compound	symmetry	functional	remark	result
Ca2ScSbO6	P21/c	HSE06	-	calculated band-gap energy 5.85 eV
hexagonal AlMnSm3S7	No. 173	r²SCAN	without scattering by spins	κ_lat along the a axis at 300 K from the phonon Boltzmann equation in r2SCAN 1.60 W m-1 K-1; κ_lat,b (300 K, BTE, r2SCAN) 1.60 W m-1 K-1; κ_ph ∥ c (300 K, BTE, r2SCAN) 2.39 W m-1 K-1; directionally averaged lattice thermal conductivity κ_l at 300 K for a monoisotopic composition (Peierls–Boltzmann equation, r2SCAN) 1.89 W m-1 K-1; largest eigenvalue of κ_lat (r2SCAN, phonon BTE, T = 300 K) 2.39 W m-1 K-1